Computed values

crystal	method	F-Si distance in the transition state (breaking bond) [Å]	magnitude of the transition state's imaginary frequency (rigid slab) [cm-1]	net Bader charge on the adsorbate in the transition state [e]	zero-point correction to the forward barrier [eV]
the reaction SiCl2F* → SiCl2* + F* on Co/Si-terminated CoSi2(110)	rev-vdW-DF2	2.36	93	-0.59	-0.02